Calculated properties

rev-vdW-DF2 gives the reaction Al(C2H5)3* → Al(C2H5)2* + C2H5* on Al-terminated RuAl(100) precovered with 2.5 acac per nm² (1.61 nm² cell, acac: acetylacetonate) (remark: this method missed its lab check on clean surfaces' barriers; the clean surface's cell may differ in width) a change in transition-state energy from the clean surface, with both energies relative to the gas of 0.89 eV.